{"formula": "nitrided SiO2 on (001) silicon", "case": "Si atom (bonded to 1 O at 1.64 Å and 3 Si at 2.35 to 2.41 Å; bonded to the added O; 1.3 Å into the Si from the interface) at a Si dangling bond (backed by three Si) with added OH (charge 0; 0.1 Å into the Si from the interface) in a stack", "xc": "HSE", "remark": "one small model of the interface", "net charge on Si from ground-state IAO population analysis [e]": 0.59}
{"formula": "diffusion of the N vacancy along the Σ5 (310)[001] symmetric tilt grain boundary in rock-salt TiN", "xc": "RPBE", "remark": "not checked against measurements", "segregation energy relative to the same defect in bulk TiN (negative = favourable) [eV]": -0.30}
{"formula": "AlAs (aluminium arsenide)", "sg": "F-43m, #216", "case": "under uniaxial tension along [211], all other stress components relaxed", "xc": "r²SCAN", "shortest Al–As bond length at peak stress among bonds present in the unstrained crystal [Å]": 2.45, "maximum Al–As bond length at peak stress (bonds as defined in the unstrained crystal) [Å]": 2.86}
{"formula": "θ-TaN(0001), with a full layer of NH in the places of the next N", "case": "Ta atom (in Cl3Ta; bonded to 3 Cl, and to 3 N of the surface) of the adsorbed product of the step N-TaCl4* + H → N-TaCl3* + HCl (earlier: TaCl5 binds at N-H and loses Cl as HCl), adsorption density 1.12 nm⁻²", "xc": "r2SCAN on r2SCAN+rVV10 geometries", "remark": "an idealized termination; the program warned about the relaxation's electronic state; the product may have lower forms", "ground-state Bader charge of Ta [e]": 2.47, "Bader charge on Ta in the core-hole state, including the charge of the hole [e]": 2.08, "number of electrons gained by the adsorbate on core-hole formation from Bader analysis, which overestimates the charge transfer": 1.20}
{"formula": "Al3Zr (zirconium trialuminide)", "sg": "I4/mmm, #139", "case": "suspended 1.36 nm diameter [110]-oriented nanowire, D023, Al36Zr12 per 48-atom repeat", "xc": "PBEsol on rescaled r2SCAN geometries", "remark": "not checked against measurements", "excess energy with respect to bulk at 0 K [eV atom⁻¹]": 0.577, "excess energy per unit nominal surface area at 0 K [J m⁻²]": 1.84}
{"formula": "zinc blende ZnO with Na on 4.17% of the cation sites and compensating vacancies on 2.08% of the O sites", "case": "stress-free, one quasi-random Zn46Na2O47 cell", "xc": "r²SCAN", "remark": "not checked against measurements", "energy relative to the wurtzite phase [meV per formula unit]": 19.8}
{"formula": "β-Ga2O3", "sg": "C2/m", "case": "Ca on Ga's site next to Zn on Ga's site, charge -1, spin 1/2, on the Ga site with 4 O at a mean 1.84 Å and the Ga site with 6 O at a mean 2.00 Å, about C1 symmetry, nucleus: Ga with 4 O at 1.83 to 1.87 Å, 3.43 Å from the atom with the most spin", "xc": "PBEsol on HSE06 geometries", "⁶⁹Ga quadrupolar coupling constant CQ [MHz]": -16.9, "net unpaired spin inside the atomic Voronoi polyhedron [electrons]": -0.001}
{"formula": "ZnO (zinc monoxide)", "case": "defect pair of sodium replacing zinc and sulfur replacing oxygen, charge 0, spin 1/2, about C3v symmetry, nucleus: Zn with 4 O at 1.98 Å, 3.15 Å from the atom with the most spin", "xc": "HSE", "remark": "this charge is never the stable one; the isotropic part lacks core polarization", "⁶⁷Zn HFC tensor eigenvalue of least magnitude [MHz]": -7.87, "⁶⁷Zn HFC tensor eigenvalue of intermediate magnitude [MHz]": -8.31, "largest-magnitude principal value of the ⁶⁷Zn hyperfine tensor [MHz]": -8.31}
{"formula": "Ni (nickel)", "sg": "Fm-3m, #225", "case": "freestanding 0.49 nm thick membrane with (110) surface orientation, made, number of atomic layers: 4, T: 300 K, transport axis: [1-10]", "xc": "GGA-PBEsol", "remark": "not checked against measurements", "G_ball/W (ΔEF = -0.2 eV) [G₀/nm]": 10.2, "G_ball/W (ΔEF = -0.1 eV) [G₀/nm]": 10.6, "G_ball/W (ΔEF = +0.1 eV) [G₀/nm]": 10.8, "G_ball/W (ΔEF = +0.2 eV) [G₀/nm]": 11.6}
{"formula": "cubic scandium sesquioxide", "case": "interstitial hydrogen, M_tot = 0 μ_B at q = +1, M_tot = 1 μ_B at q = 0", "xc": "r²SCAN", "remark": "one charge is never the lowest (negative U); one vibration describes it poorly; such values missed their lab check", "Huang–Rhys factor on the q = +1 potential energy surface, starting from the q = 0 structure": 47, "effective phonon energy at charge +1, +1/0 configuration coordinate [meV]": 95, "effective phonon energy at charge 0, +1/0 configuration coordinate [meV]": 68}
{"formula": "step Al(CH3)2Cl2* → Al(CH3)Cl2* + CH3* on the θ phase of CuAl2, (101) facet, Al/Cu-terminated", "xc": "r2SCAN+rVV10//rev-vdW-DF2", "remark": "this method puts whole depositions too far uphill", "surface reaction energy ΔE, each adsorbate in its own cell [eV]": -0.56}
{"formula": "Al(C2H5)3 adsorbed on clean Al(111)", "case": "coverage 0.91 × 10¹⁴ cm⁻², molecular state", "xc": "r2SCAN+rVV10", "surface deformation energy [eV]": 0.01, "adsorbate distortion energy [eV]": 0.57, "interaction energy between the distorted adsorbate and distorted surface [eV]": -1.42, "nonlocal dispersion contribution to the adsorption energy [eV]": -0.49}